DFT results

crystal & symmetry & functional & result \\
\hline
PtCo & Cmcm & r2SCAN meta-GGA & maximum ρλ over the transport axes 13.3 ×10⁻¹⁶ Ω m²; spin polarisation of the current 55 % \\
GaAg$_2$Mg$_6$ & Immm & r2SCAN meta-GGA & maximum ρλ over the transport axes 19.6 ×10⁻¹⁶ Ω m² \\
Zn$_2$Pd$_2$Zr$_2$Mg & C2/m & r2SCAN meta-GGA & maximum ρλ over the transport axes 19.5 ×10⁻¹⁶ Ω m² \\
LaCu4P3 & P4/mmm & r2SCAN meta-GGA & maximum ρλ over the transport axes 16.5 ×10⁻¹⁶ Ω m² \\
Rh2Zn3Sn2 & P63/mmc & r2SCAN meta-GGA & maximum ρλ over the transport axes 19.2 ×10⁻¹⁶ Ω m² \\
Ti3RuO8 & Immm & r2SCAN meta-GGA & maximum ρλ over the transport axes 967 ×10⁻¹⁶ Ω m² \\
GaCoTi$_4$ & P4/mcc & r2SCAN meta-GGA & maximum ρλ over the transport axes 23.9 ×10⁻¹⁶ Ω m²; spin polarisation of the current 1 % \\
NbCo2B & P21/c & r2SCAN meta-GGA & maximum ρλ over the transport axes 47.3 ×10⁻¹⁶ Ω m² \\